Calculations on cubic Ba1 Ni1 O6 Sr1 W1 (F$\bar{4}$3m) with DFT (PBEsol) (remark: doubtful: the cell and its end members may not have kept one structure) yield a ΔH$_{mix}$ relative to Ba$_{2}$NiWO$_{6}$ (Fm$\bar{3}$m) and Sr$_{2}$NiWO$_{6}$ (Fm$\bar{3}$m) of 5.512 meV/atom.